N dopant at the O site of amorphous In-Zn-O with cation ratio In:Zn = 1:5, on a fourfold-coordinated O site with Zn (1.90, 1.91, 1.92 Å) and In (2.30 Å) neighbors in the pristine host by r2SCAN (remark: a learned potential made the glass; not checked against measurements, and a related check on crystals missed; the RPA puts such levels lower in energy; one site in one model; may include the glass's own relaxation) → transition level below conduction band (+1/-1) 0.69 eV
surface reaction SiH3F_ads → SiH2F_ads + H_ads on C54-type TiSi2(131) terminated by both Si and Ti atoms (axis convention a < b < c) by harmonic transition-state theory on RPBE//rev-vdW-DF2 → log10 of the forward rate constant in s⁻¹ (200 °C) 12.7, log10 of the forward rate constant in s⁻¹ (300 °C) 12.8, log10 of the forward rate constant in s⁻¹ (400 °C) 12.9, log10 of the backward rate constant in s⁻¹ (300 °C, per site at unit coverages) 8.1, log10 of the reaction probability per collision from the gas (300 °C) 0.0
ε-dititanium nitride (P42/mnm) by PBEsol (remark: not checked against measurements) → electron-phonon coupling constant λ 0.312, transport electron-phonon coupling constant λ_tr (along a) 0.335, transport electron-phonon coupling constant λ_tr (along c) 0.317, logarithmic average phonon energy ω_log 33.5 meV
aqueous [NiCl4(H2O)2]²⁻, octahedral, triplet by ωB97M-V/SMD//B3LYP-D4 with no outer waters (remark: a species may have a lower form) → HOMO energy -8.854 eV, LUMO energy (may be a diffuse state) 0.780 eV, continuum solvation energy -723.5 kJ/mol, dipole moment (about the center of mass) 6.26 D
clean InP(110), reaction Zn(CH3)2(g) → ZnCH3* + CH3* (dissociative adsorption; ZnCH3 goes to the P atom and CH3 to the In atom) at two bonded surface atoms (bare In and bare P), 1.47 nm² cell by r2SCAN+rVV10 (remark: this method missed its lab check on barriers) → activation barrier (from the adsorbed state) 0.42 eV, transition-state energy (relative to the separated reactants) -0.57 eV, reverse barrier 0.76 eV, overall barrier (largest rise from any state to a later one) 0.42 eV
cyclo[C(CHC)CCHCHCH]* → cyclo[C(CHC)CCCHCH]* + H* on Ru(0001) by harmonic transition-state theory on optB88-vdW//rev-vdW-DF2 (remark: the same calculation in rev-vdW-DF2 missed its lab check on barriers) → log10 of the forward rate constant in s⁻¹ (200 °C) 6.3, log10 of the forward rate constant in s⁻¹ (300 °C) 7.4, log10 of the forward rate constant in s⁻¹ (400 °C) 8.2, log10 of the backward rate constant in s⁻¹ (300 °C, per site at unit coverages) 7.9
isolated neutral Li–Cl atom pair, collision treated classically, repulsive wall only, lowest state found, as a function of relative translational energy by scalar-relativistic MP2 (remark: not checked against measurements) → momentum-transfer cross section (at 100 eV) 1.49 Å², momentum-transfer cross section (at 300 eV) 0.692 Å², momentum-transfer cross section (at 1000 eV) 0.260 Å²
fcc aluminium, Zn on a lattice site by RPBE (remark: the same calculation in PBEsol missed its lab check) → relaxation volume -0.8 Å³, slope of the formation energy with tensile biaxial strain in the (111) plane 4 meV/%, slope of the formation energy with tensile strain under uniaxial stress along [100] 1 meV/%
gas-phase dissociative ionization e⁻ + YCl2(OMe) → YCl(OMe) + Cl⁺ + 2 e⁻ by PBE0-D3(BJ)//ωB97X-D3(BJ) (remark: not checked against measurements) → thermochemical threshold energy at 0 K 18.19 eV
Bi_2/ML-MoS2 (ML = monolayer), lowest-energy isomer identified, without surface reaction by rev-vdW-DF2 (remark: the same calculation in r2SCAN+rVV10 missed its lab check) → binding energy per atom against isolated adatoms (positive if bound) 1.28 eV, energy to detach one atom as an isolated adatom 2.57 eV, binding energy per atom against free atoms (positive if bound) 1.70 eV
the gas-phase dissociative ionization e⁻ + SbH2(NCO) → SbH(NCO)⁺ + H + 2 e⁻ by r2SCAN-D4//ωB97X-D3(BJ) (remark: not checked against measurements) → thermochemical threshold energy at 0 K 10.95 eV
non-polar orthorhombic (Pbcn) HfO2 with C on 3.12% of the cation sites, stress-free, one quasi-random Hf31CO64 cell by r2SCAN+rVV10 → effective coordination number of C 3.0, mean bond length of C 1.299 Å, effective coordination number of Hf 5.7, mean bond length of Hf 2.074 Å, effective coordination number of O 2.8, mean bond length of O 2.037 Å